Simulation summary

Nb₃O₁₅Sr₅V (space group P3m1) | DFT (PBEsol) (remark: doubtful: the cell and its end members may not have kept one structure) | Sr₅Nb₄O₁₅–Sr₅V₄O₁₅ mixing energy (P3̄m1 endmembers as reference) -6.83 meV per atom
NbO₁₅Sr₅V₃ (space group P3m1) | hybrid DFT (HSE06) (remark: doubtful: the cell and its end members may not have kept one structure) | Sr₅Nb₄O₁₅–Sr₅V₄O₁₅ mixing energy (P3̄m1 endmembers as reference) -13.67 meV per atom